First-principles data

Crystal & System & Theory & Remark & Result \\
\hline
bare GaN (10-10) slab subjected to +3.0% in-plane strain & neutral Si atom on Ga's site, 1.40 nm² surface cell & RPBE//r2SCAN+rVV10 & r2SCAN+rVV10 missed its lab check; may include the trapping of the dopant's carrier & segregation energy from the sixth atomic layer to the top atomic layer (negative if favourable) 0.09 eV; segregation energy from the sixth atomic layer to the second atomic layer (negative if favourable) -0.74 eV; segregation energy from the sixth atomic layer to the third atomic layer (negative if favourable) 0.06 eV; segregation energy from the sixth atomic layer to the fourth atomic layer (negative if favourable) -0.19 eV \\
adsorbate-free GaN(10-10) & neutral Mg atom on Ga's site, 1.32 nm² surface cell & RPBE//r2SCAN+rVV10 & r2SCAN+rVV10 missed its lab check; a carrier lies partly on the slab's underside; may include the trapping of the dopant's carrier & segregation energy from the sixth atomic layer to the top atomic layer (negative if favourable) -0.84 eV; segregation energy from the sixth atomic layer to the second atomic layer (negative if favourable) 0.16 eV; segregation energy from the sixth atomic layer to the third atomic layer (negative if favourable) -0.30 eV; segregation energy from the sixth atomic layer to the fourth atomic layer (negative if favourable) -0.02 eV \\
clean InP(001)-(2×4) with surface heterodimers & neutral Al atom on In's site, 2.77 nm² surface cell & r2SCAN+rVV10 & this method missed its lab check & segregation energy from the sixth atomic layer to the top atomic layer (negative if favourable) 0.98 eV; segregation energy from the sixth atomic layer to the second atomic layer (a fourfold site next to one cation) (negative if favourable) 0.32 eV; segregation energy from the sixth atomic layer to the second atomic layer (a fourfold site next to two cations) (negative if favourable) 0.70 eV; segregation energy from the sixth atomic layer to the second atomic layer (a threefold site next to one cation) (negative if favourable) 0.72 eV; segregation energy from the sixth atomic layer to the fourth atomic layer (negative if favourable) -0.05 eV \\
clean InN(10-10) & neutral Si atom on In's site, 1.61 nm² cell & RPBE//r2SCAN+rVV10 & r2SCAN+rVV10 missed its lab check & segregation energy from the sixth atomic layer to the top atomic layer (negative if favourable) -0.14 eV; segregation energy from the sixth atomic layer to the second atomic layer (negative if favourable) -0.87 eV; segregation energy from the sixth atomic layer to the third atomic layer (negative if favourable) -0.06 eV; segregation energy from the sixth atomic layer to the fourth atomic layer (negative if favourable) -0.15 eV \\
H-terminated Si(110) & neutral Al atom on Si's site, 1.25 nm² supercell & rev-vdW-DF2//r2SCAN+rVV10 & r2SCAN+rVV10 missed its lab check & segregation energy from the sixth atomic layer to the top atomic layer (negative if favourable) 0.19 eV; segregation energy from the sixth atomic layer to the second atomic layer (negative if favourable) 0.04 eV; segregation energy from the sixth atomic layer to the third atomic layer (negative if favourable) 0.02 eV; segregation energy from the sixth atomic layer to the fourth atomic layer (negative if favourable) -0.01 eV; segregation energy from the sixth atomic layer to the top atomic layer, with that site's H gone to the gas as ½ H2 (negative if favourable) -0.05 eV \\
Cl-terminated Si(110) & neutral Sb atom on Si's site, 1.25 nm² surface cell & HSE06-D3(BJ)//r2SCAN+rVV10 & r2SCAN+rVV10 missed its lab check; includes the strain of a crowded layer; its electronic state is in doubt & segregation energy from the sixth atomic layer to the top atomic layer (negative if favourable) 0.17 eV; segregation energy from the sixth atomic layer to the second atomic layer (negative if favourable) 0.20 eV; segregation energy from the sixth atomic layer to the third atomic layer (negative if favourable) 0.09 eV; segregation energy from the sixth atomic layer to the fourth atomic layer (negative if favourable) 0.02 eV; segregation energy from the sixth atomic layer to the top atomic layer, with that site's Cl gone to the gas as ½ Cl2 (negative if favourable) 0.26 eV \\
bare GaN (10-10) slab subjected to −3.0% in-plane strain & neutral Al atom on Ga's site, 1.24 nm² surface cell & r2SCAN+rVV10 & this method missed its lab check & segregation energy from the sixth atomic layer to the top atomic layer (negative if favourable) 0.36 eV; segregation energy from the sixth atomic layer to the second atomic layer (negative if favourable) -0.07 eV; segregation energy from the sixth atomic layer to the third atomic layer (negative if favourable) 0.03 eV; segregation energy from the sixth atomic layer to the fourth atomic layer (negative if favourable) 0.01 eV \\
H-terminated Si(110) & neutral N atom on Si's site, 1.25 nm² surface cell & r2SCAN+rVV10 & this method missed its lab check; includes a rearrangement of the surface & segregation energy from the sixth atomic layer to the top atomic layer (negative if favourable) -1.16 eV; segregation energy from the sixth atomic layer to the second atomic layer (negative if favourable) -0.41 eV; segregation energy from the sixth atomic layer to the third atomic layer (negative if favourable) 0.01 eV; segregation energy from the sixth atomic layer to the fourth atomic layer (negative if favourable) -0.01 eV \\
adsorbate-free InN(10-10) & neutral Ga atom on In's site, 1.61 nm² surface cell & rev-vdW-DF2//r2SCAN+rVV10 & r2SCAN+rVV10 missed its lab check & segregation energy from the sixth atomic layer to the top atomic layer (negative if favourable) -0.20 eV; segregation energy from the sixth atomic layer to the second atomic layer (negative if favourable) -0.20 eV; segregation energy from the sixth atomic layer to the third atomic layer (negative if favourable) 0.01 eV; segregation energy from the sixth atomic layer to the fourth atomic layer (negative if favourable) -0.02 eV \\
clean GaAs(110) & neutral In atom on Ga's site, 1.35 nm² cell & r2SCAN+rVV10 & this method missed its lab check & segregation energy from the sixth atomic layer to the top atomic layer (negative if favourable) -0.22 eV; segregation energy from the sixth atomic layer to the second atomic layer (negative if favourable) -0.11 eV; segregation energy from the sixth atomic layer to the third atomic layer (negative if favourable) -0.02 eV; segregation energy from the sixth atomic layer to the fourth atomic layer (negative if favourable) 0.00 eV \\
adsorbate-free AlAs(110) & neutral C atom on As's site, 1.36 nm² surface cell & HSE06-D3(BJ)//r2SCAN+rVV10 & r2SCAN+rVV10 missed its lab check; its electronic state is in doubt; may include the trapping of the dopant's carrier & segregation energy from the sixth atomic layer to the top atomic layer (negative if favourable) -0.31 eV; segregation energy from the sixth atomic layer to the second atomic layer (negative if favourable) -0.54 eV; segregation energy from the sixth atomic layer to the third atomic layer (negative if favourable) -0.13 eV; segregation energy from the sixth atomic layer to the fourth atomic layer (negative if favourable) -0.06 eV \\
adsorbate-free GaAs(110) & neutral P atom on As's site, 1.35 nm² surface cell & ωB97M-V//r2SCAN+rVV10 & r2SCAN+rVV10 missed its lab check & segregation energy from the sixth atomic layer to the top atomic layer (negative if favourable) 0.18 eV; segregation energy from the sixth atomic layer to the second atomic layer (negative if favourable) -0.01 eV; segregation energy from the sixth atomic layer to the third atomic layer (negative if favourable) 0.03 eV; segregation energy from the sixth atomic layer to the fourth atomic layer (negative if favourable) 0.00 eV \\
H-terminated Ge(110) & neutral Sb atom on Ge's site, 1.36 nm² surface cell & RPBE//r2SCAN+rVV10 & r2SCAN+rVV10 missed its lab check & segregation energy from the sixth atomic layer to the top atomic layer (negative if favourable) 0.05 eV; segregation energy from the sixth atomic layer to the second atomic layer (negative if favourable) 0.07 eV; segregation energy from the sixth atomic layer to the third atomic layer (negative if favourable) 0.03 eV; segregation energy from the sixth atomic layer to the fourth atomic layer (negative if favourable) 0.00 eV; segregation energy from the sixth atomic layer to the top atomic layer, with that site's H gone to the gas as ½ H2 (negative if favourable) -1.27 eV \\
adsorbate-free GaN(10-10) & neutral Y atom on Ga's site, 1.32 nm² surface cell & HSE06-D3(BJ)//r2SCAN+rVV10 & r2SCAN+rVV10 missed its lab check & segregation energy from the sixth atomic layer to the top atomic layer (negative if favourable) -1.42 eV; segregation energy from the sixth atomic layer to the second atomic layer (negative if favourable) -0.20 eV; segregation energy from the sixth atomic layer to the third atomic layer (negative if favourable) -0.24 eV; segregation energy from the sixth atomic layer to the fourth atomic layer (negative if favourable) -0.03 eV \\
Cl-terminated Ge(110) & neutral B atom on Ge's site, 1.36 nm² surface cell & rev-vdW-DF2//r2SCAN+rVV10 & r2SCAN+rVV10 missed its lab check; includes the strain of a crowded layer & segregation energy from the sixth atomic layer to the top atomic layer (negative if favourable) -0.49 eV; segregation energy from the sixth atomic layer to the second atomic layer (negative if favourable) -0.23 eV; segregation energy from the sixth atomic layer to the third atomic layer (negative if favourable) -0.09 eV; segregation energy from the sixth atomic layer to the fourth atomic layer (negative if favourable) -0.06 eV; segregation energy from the sixth atomic layer to the top atomic layer, with that site's Cl gone to the gas as ½ Cl2 (negative if favourable) 1.31 eV \\
H-terminated Si(110) & neutral Pb atom on Si's site, 1.25 nm² surface cell & HSE06-D3(BJ)//r2SCAN+rVV10 & r2SCAN+rVV10 missed its lab check & segregation energy from the sixth atomic layer to the top atomic layer (negative if favourable) 0.17 eV; segregation energy from the sixth atomic layer to the second atomic layer (negative if favourable) -0.09 eV; segregation energy from the sixth atomic layer to the third atomic layer (negative if favourable) -0.02 eV; segregation energy from the sixth atomic layer to the fourth atomic layer (negative if favourable) -0.02 eV \\
Cl-covered Ge(110) & neutral Si atom on Ge's site, 1.36 nm² cell & rev-vdW-DF2//r2SCAN+rVV10 & r2SCAN+rVV10 missed its lab check; includes the strain of a crowded layer & segregation energy from the sixth atomic layer to the top atomic layer (negative if favourable) -0.42 eV; segregation energy from the sixth atomic layer to the second atomic layer (negative if favourable) -0.16 eV; segregation energy from the sixth atomic layer to the third atomic layer (negative if favourable) 0.00 eV; segregation energy from the sixth atomic layer to the fourth atomic layer (negative if favourable) 0.00 eV \\
adsorbate-free GaN(10-10) & neutral Ge atom on Ga's site, 1.32 nm² surface cell & RPBE//r2SCAN+rVV10 & r2SCAN+rVV10 missed its lab check; the reference has a trapped carrier, so it depends on that one's depth & segregation energy from the sixth atomic layer to the top atomic layer (negative if favourable) -0.97 eV; segregation energy from the sixth atomic layer to the second atomic layer (negative if favourable) -0.87 eV; segregation energy from the sixth atomic layer to the third atomic layer (negative if favourable) -0.21 eV; segregation energy from the sixth atomic layer to the fourth atomic layer (negative if favourable) -0.29 eV \\
Cl-terminated Ge(110) & neutral P atom on Ge's site, 1.36 nm² surface cell & rev-vdW-DF2//r2SCAN+rVV10 & r2SCAN+rVV10 missed its lab check; includes the strain of a crowded layer & segregation energy from the sixth atomic layer to the top atomic layer (negative if favourable) -0.37 eV; segregation energy from the sixth atomic layer to the second atomic layer (negative if favourable) -0.48 eV; segregation energy from the sixth atomic layer to the third atomic layer (negative if favourable) -0.34 eV; segregation energy from the sixth atomic layer to the fourth atomic layer (negative if favourable) -0.04 eV; segregation energy from the sixth atomic layer to the top atomic layer, with that site's Cl gone to the gas as ½ Cl2 (negative if favourable) -0.15 eV \\
adsorbate-free AlN(10-10) & neutral Mg atom on Al's site, 1.23 nm² surface cell & rev-vdW-DF2//r2SCAN+rVV10 & r2SCAN+rVV10 missed its lab check; a carrier lies partly on the slab's underside; may include the trapping of the dopant's carrier & segregation energy from the sixth atomic layer to the top atomic layer (negative if favourable) -1.42 eV; segregation energy from the sixth atomic layer to the second atomic layer (negative if favourable) 0.15 eV; segregation energy from the sixth atomic layer to the third atomic layer (negative if favourable) -0.28 eV; segregation energy from the sixth atomic layer to the fourth atomic layer (negative if favourable) -0.09 eV \\
H-covered Si(110) & neutral Te atom on Si's site, 1.25 nm² cell & r2SCAN+rVV10 & this method missed its lab check & segregation energy from the sixth atomic layer to the top atomic layer (negative if favourable) 0.98 eV; segregation energy from the sixth atomic layer to the third atomic layer (negative if favourable) 0.05 eV; segregation energy from the sixth atomic layer to the fourth atomic layer (negative if favourable) -0.01 eV; segregation energy from the sixth atomic layer to the top atomic layer, with that site's H gone to the gas as ½ H2 (negative if favourable) -1.34 eV \\
adsorbate-free AlN(10-10) & neutral Sc atom on Al's site, 1.23 nm² surface cell & ωB97M-V//r2SCAN+rVV10 & r2SCAN+rVV10 missed its lab check & segregation energy from the sixth atomic layer to the top atomic layer (negative if favourable) -1.09 eV; segregation energy from the sixth atomic layer to the second atomic layer (negative if favourable) -0.14 eV; segregation energy from the sixth atomic layer to the third atomic layer (negative if favourable) -0.16 eV; segregation energy from the sixth atomic layer to the fourth atomic layer (negative if favourable) -0.01 eV \\
Cl-terminated Ge(110) & neutral C atom on Ge's site, 1.36 nm² surface cell & ωB97M-V//r2SCAN+rVV10 & r2SCAN+rVV10 missed its lab check; includes the strain of a crowded layer & segregation energy from the sixth atomic layer to the top atomic layer (negative if favourable) -0.71 eV; segregation energy from the sixth atomic layer to the second atomic layer (negative if favourable) -0.76 eV; segregation energy from the sixth atomic layer to the third atomic layer (negative if favourable) -0.24 eV; segregation energy from the sixth atomic layer to the fourth atomic layer (negative if favourable) -0.10 eV \\
adsorbate-free AlN(10-10) & neutral Be atom on Al's site, 1.23 nm² surface cell & rev-vdW-DF2//r2SCAN+rVV10 & r2SCAN+rVV10 missed its lab check; a carrier lies partly on the slab's underside; may include the trapping of the dopant's carrier & segregation energy from the sixth atomic layer to the top atomic layer (negative if favourable) -1.76 eV; segregation energy from the sixth atomic layer to the third atomic layer (negative if favourable) -0.36 eV \\